Computed values

| Compound | Symmetry | Case | Method | Remark | Result |
|---|---|---|---|---|---|
| gas-phase reaction YCl2 → YCl + Cl | - | - | a collision-limit estimate on PBE0-D3(BJ) | not checked against measurements | log10 of an upper bound on the high-pressure rate constant in s⁻¹ at 200 °C -39.3; log10 of an upper bound on the high-pressure rate constant in s⁻¹ at 300 °C -29.8; log10 of an upper bound on the high-pressure rate constant in s⁻¹ at 400 °C -23.1 |
| α-Al$_2$O$_3$ | - | Ag substituting for Al, most stable configuration of each charge state | HSE06 | not checked against measurements | relaxation volume for q = -1, E$_F$ at the VBM 11.8 Å^3; relaxation volume in charge state -1 with the Fermi level at the conduction band minimum 3.5 Å^3 |
| gas-phase dissociation Zn(OH)(hfac)⁻ → Zn(OH)⁻ + hfac | - | hfac: hexafluoroacetylacetonato | ωB97M-V//ωB97X-D3(BJ) | not checked against measurements | dissociation energy at 0 K 4.73 eV |
| non-crystalline HfO$_2$ with 6.7 surface OH groups per square nanometer | - | 2,2,6,6-tetramethyl-3,5-heptanedione (enol) adsorbed, surface cell area 2.39 nm², p = 10 Pa | transition-state theory on rev-vdW-DF2//r²SCAN+rVV10 | not checked against measurements; one patch of a glass that a learned potential made | log10 θ$_{mol}$,eq (fractional, non-reactive) at 250 °C -2.4 |
| Zr_Al at the Σ3 (112)[1$\bar{1}$0] STGB in CsCl-type NiAl | - | A = 0.80 nm² per solute | PBEsol | not checked against measurements | effect of solute on work of separation, per solute atom, Rice-Wang (positive = cohesion-enhancing, negative = embrittling), ground-state solute site on either fracture surface -0.57 eV |
| H/Si(001)-(2×1), H-covered everywhere but the reaction site | - | reaction GeCl4(g) → GeCl3* + Cl* (dissociative adsorption; GeCl3 goes to the Ge atom and Cl to the Si atom) at the two atoms of one dimer (bare Si and bare Ge), lateral cell area of 2.36 nm² | r²SCAN+rVV10 | - | bond distance of the new Ge-Ge bond in the product state 2.44 Å; d_Cl-Si (new bond, final state) 2.07 Å |
| dissociative ionization of gas-phase MoCl$_2$Br$_2$ by electron impact to give MoClBr$_2$⁺ + Cl + 2e⁻ | - | - | CCSD(T)//ωB97X-D3(BJ) | not checked against measurements; some of this molecule's thresholds have a large triples correction | thermodynamic energy threshold E$_{thr}$ at 0 K 12.12 eV |
| Ge-doped m-Hf$_{0.5}$Zr$_{0.5}$O$_2$ (space group P21/c), 6.25 cat.% Ge, with uncompensated O vacancies at 3.12% of O sites | - | σ = 0, single SQS configuration, Hf$_{15}$Zr$_{15}$Ge$_2$O$_{62}$ | r²SCAN+rVV10 | not checked against measurements | average low-frequency dielectric constant at constant strain 19.0; orientationally averaged ε$_∞$ 4.84; lowest principal low-frequency permittivity at constant strain, electronic plus ionic 16.4; intermediate principal low-frequency dielectric constant at constant strain, ionic plus electronic 19.7; maximum principal value of the clamped static dielectric tensor (constant strain) 21.1 |
| interstitial F in amorphous In-Ga-Zn oxide (In:Ga:Zn = 3:2:1) | - | at a site where it rests at charge -1 as a fluoride ion, with F bonded to Ga at 2.00 Å, In at 2.30 Å, In at 2.51 Å, Fermi level at the conduction band minimum, against ½F2 | HSE06 | a learned potential made the glass; not checked against measurements; one site in one model | energy of formation for charge state -1 -2.93 eV |
| pristine (010) facet of Pnma NiSi (smallest lattice constant b) | - | O atom (bonded to Ru, and to Ni of the surface) of intact adsorbed RuO4, surface coverage 0.89 nm⁻² | r²SCAN ΔSCF on r²SCAN+rVV10 geometries | not checked against measurements; the thin slab distorts; the surface is metastable, as it has a lower form; partly dissociated, with a bond stretched by over 18%; at best metastable, as a reacted form is lower | O 1s core-electron binding energy shift (ΔCEBE) relative to O bound to Ru in an isolated RuO$_4$ molecule once the adsorbate-free substrate's work function is added -5.61 eV; initial-state contribution to the O 1s core-level shift relative to O bonded to Ru in gas-phase RuO$_4$, with the work function of the adsorbate-free surface added -1.88 eV; core-hole screening part of the O 1s CLS relative to O bonded to Ru in an isolated RuO$_4$ molecule, with the pre-adsorption surface work function added to the binding energy -3.73 eV |
| bare TiN(100) | - | HfCl4 adsorbed on a full inhibitor layer of butanethiol (bound by BuSH → C4H9S* + ½ H2; 5.6 per nm²), less one molecule per cell,, 1.78 nm² cell, gas at 10 Pa | transition-state theory on rev-vdW-DF2//r²SCAN+rVV10 | not checked against measurements; the reference layer relaxed to a lower form; with estimated vibrations | log10 θ$_{mol}$,eq (fractional, non-reactive) at 250 °C -10.7 |
| Al$_7$BN$_8$ | Cm | O interstitial, alloy with ordered site occupancies | DD-RSH-CAM | - | shortest O–Al separation, defect charge -2 1.95 Å |
| fragmentation of gaseous Ga(OAc) into Ga⁻ and OAc upon electron attachment | - | - | ωB97M-V//ωB97X-D3(BJ) | not checked against measurements; an atom's spin-orbit lowering may be too small | thermodynamic energy threshold E$_{thr}$ at 0 K 4.58 eV |
| dissociative ionization of gas-phase NbBr$_3$ by electron impact to give NbBr$_2$⁺ + Br + 2e⁻ | - | - | CCSD(T)//ωB97X-D3(BJ) | not checked against measurements | thermodynamic energy threshold E$_{thr}$ at 0 K 11.58 eV |
| missing O atom with H added, near the boundary of amorphous Al$_2$O$_3$ on amorphous InGaZn$_4$O$_7$ | - | within non-crystalline InGaZn$_4$O$_7$, 2.2 Å from interface no. 1 | HISS | one site in one model; a metastable level in HSE06; the passivant doesn't stay bonded at the defect; the same calculation in HSE06 missed its lab check | trap energy E$_T$ − E$_V$ for the +2/+1 transition, with respect to the a-InGaZn$_4$O$_7$ valence band 2.05 eV |
| reaction MoOCl4(g) + 4 SiH3CH3(g) → MoSi2(s) + 2 SiCl2(g) + CO(g) + 15/2 H2(g) + 3 CH3(g) | - | - | ωB97M-V with measured sublimation enthalpies and rev-vdW-DF2's formation energy of the solid | this method missed its lab check | ΔH_298K for the reaction 5.19 eV |